Computed values

At the ωB97M-V/SMD//B3LYP-D4 level, Ta-N bond rupture in aqueous solution for the cluster TaO(OH)<sub>2</sub>-NHTaO(OH)<sub>2</sub> (model of the oxidized Ta nitride surface) attacked by HO<sub>2</sub>⁻ with its O-O bond left intact (3 further explicit waters, etchant at 1 mol/L, a path on which the metal first binds the new group) (remark: this method missed its lab check; includes the metal's uptake of water; the metal may hold too few waters; forms with a further bridge, which can be much lower, were left out) shows a ΔE<sub>el</sub> of INT3 relative to the separated reactants, bond intact and a new non-water group on the metal of -294.2 kJ mol⁻¹ and an electronic energy of the fourth saddle point (Ta–N dissociation step) relative to the separated-reactant asymptote of -218.5 kJ mol⁻¹.

According to ωB97M-V/SMD//B3LYP-D4, the aqueous cleavage of the Si-N bond of Si(SiH3)2(NH2)-NHSiH3 (a cluster model of silicon-rich nitride) by HF2⁻ (3 further explicit waters, etchant at 1 mol/L, associative path) (remark: this method missed its lab check) has a relative electronic energy of intermediate 3 (adduct, separated reactants as zero) of -63.1 kJ mol⁻¹, an electronic energy of TS4 (H transfer) relative to the separated reactants of -47.8 kJ mol⁻¹, an IM4 adduct electronic energy relative to the sum of the isolated reactant energies of -57.6 kJ mol⁻¹, an electronic energy of the fifth transition state (Si–N bond breaking) relative to the isolated reactants of -52.3 kJ mol⁻¹ and a ΔE<sub>elec</sub> of the product complex vs. separated reactants of -105.5 kJ mol⁻¹.

At the ωB97M-V/SMD//B3LYP-D4 level, the aqueous cleavage of the Si-O bond of Si-OH at a corner of the cube Si8O12, whose other corners bear H (a cluster model of SiO2) by water (3 further explicit waters, in pure water, associative path) (remark: this method missed its lab check) shows a relative electronic energy of intermediate 3 (adduct, separated reactants as zero) of -2.0 kJ mol⁻¹, an electronic energy of the fourth saddle point (Si–O dissociation step) relative to the separated-reactant asymptote of 2.2 kJ mol⁻¹ and a ΔE<sub>elec</sub> of the product complex vs. separated reactants of -35.7 kJ mol⁻¹.

At the ωB97M-V/SMD//B3LYP-D4 level, the Si-N cleavage reaction in the SiN_x wet etch by aqueous HF (model cluster Si(NH<sub>2</sub>)<sub>2</sub>(OH)-NHSiH<sub>3</sub>) (6 further explicit waters, etchant at 1 mol/L, associative path) (remark: this method missed its lab check) shows a relative electronic energy of intermediate 3 (adduct, separated reactants as zero) of -137.5 kJ mol⁻¹, an electronic energy of the fourth transition state relative to the separated reactants (Si-F forms) of -102.8 kJ/mol, an IM4 adduct electronic energy relative to the sum of the isolated reactant energies of -154.9 kJ mol⁻¹, a hydrogen-transfer TS5 electronic energy relative to separated reactants of -111.9 kJ mol⁻¹, a ΔE<sub>elec</sub>(separated reactants → adduct IM5) of -116.2 kJ mol⁻¹ and an electronic energy of the sixth transition state relative to the separated reactants (H transfer) of -111.7 kJ/mol.

According to ωB97M-V/SMD//B3LYP-D4, H<sub>2</sub>SO<sub>4</sub>-induced splitting of Zr(OH)<sub>3</sub>-OZr(OH)<sub>3</sub> (ZrO<sub>2</sub> model cluster) at its Zr–O bond under aqueous conditions (3 further explicit waters, etchant at 1 mol/L, its parts already together, a path on which the metal first binds the new group) (remark: this method missed its lab check; includes the metal's uptake of water; the metal may hold too few waters; forms with a further bridge, which can be much lower, were left out) has a ΔE<sub>el</sub> of INT3 relative to the separated reactants, bond intact and a new non-water group on the metal of -211.9 kJ mol⁻¹ and an electronic energy of the fourth saddle point (Zr–O dissociation step) relative to the separated-reactant asymptote of -188.3 kJ mol⁻¹.

According to ωB97M-V/SMD//B3LYP-D4, the tin silicate model compound SiF<sub>3</sub>-OSn(OH)<sub>3</sub> undergoing Si–O cleavage by HF combined with H<sub>3</sub>O⁺ in aqueous medium (3 further explicit waters, etchant at 1 mol/L, its parts already together, associative path) (remark: this method missed its lab check; includes the metal's uptake of water; the metal may hold too few waters; forms with a further bridge, which can be much lower, were left out) has a relative electronic energy of intermediate 3 (adduct, separated reactants as zero) of -170.4 kJ mol⁻¹, an electronic energy of the fourth transition state relative to the separated reactants (Si-O breaks and H transfer) of -138.2 kJ/mol and a ΔE<sub>elec</sub> of the product complex vs. separated reactants of -150.6 kJ mol⁻¹.

According to ωB97M-V/SMD//B3LYP-D4, the Ge–O bond-breaking reaction in acid hydrolysis of SiGe oxide with H<sub>3</sub>O⁺(aq), modeled by the Ge(OH)<sub>3</sub>-OSiH<sub>3</sub> cluster (4 further explicit waters, etchant at 1 mol/L, associative path) (remark: this method missed its lab check; probably too high, as the hydronium must stay beside the bond) has a relative electronic energy of intermediate 3 (adduct, separated reactants as zero) of -25.2 kJ mol⁻¹, an electronic energy of the fourth saddle point (Ge–O dissociation step) relative to the separated-reactant asymptote of -23.7 kJ mol⁻¹ and a ΔE<sub>elec</sub> of the product complex vs. separated reactants of -31.0 kJ mol⁻¹.

At the ωB97M-V/SMD//B3LYP-D4 level, the acid-hydrolytic rupture of the Si–N linkage of Si(NH<sub>2</sub>)<sub>2</sub>(OH)-NHSiH<sub>3</sub> (a molecular model of silicon nitride) by H<sub>3</sub>O⁺ in aqueous media (4 further explicit waters, etchant at 1 mol/L, associative path) (remark: this method missed its lab check) shows a relative electronic energy of intermediate 3 (adduct, separated reactants as zero) of -154.3 kJ mol⁻¹, an electronic energy of the fourth transition state relative to the separated reactants (Si-O forms) of -98.4 kJ/mol, an IM4 adduct electronic energy relative to the sum of the isolated reactant energies of -118.7 kJ mol⁻¹, an electronic energy of the fifth transition state relative to the separated reactants (3 H transfers) of -85.0 kJ/mol, a ΔE<sub>elec</sub>(separated reactants → adduct IM5) of -164.9 kJ mol⁻¹ and a ΔE<sub>el</sub> of the sixth saddle point vs. separated reactants, Si-N breaks of -123.3 kJ mol⁻¹.

At the ωB97M-V/SMD//B3LYP-D4 level, F⁻-induced cleavage of the Ge–O bond in a Ge(OH)F<sub>2</sub>-OSiH<sub>3</sub> cluster representing the oxide of SiGe in water (3 further explicit waters, etchant at 1 mol/L, associative path) (remark: this method missed its lab check) shows a relative electronic energy of intermediate 3 (adduct, separated reactants as zero) of -85.4 kJ mol⁻¹, an electronic energy of TS4 (H transfer) relative to the separated reactants of -86.8 kJ mol⁻¹, an IM4 adduct electronic energy relative to the sum of the isolated reactant energies of -106.6 kJ mol⁻¹, an electronic energy of the fifth transition state (Ge–O bond breaking) relative to the isolated reactants of -98.8 kJ mol⁻¹ and a ΔE<sub>elec</sub> of the product complex vs. separated reactants of -111.5 kJ mol⁻¹.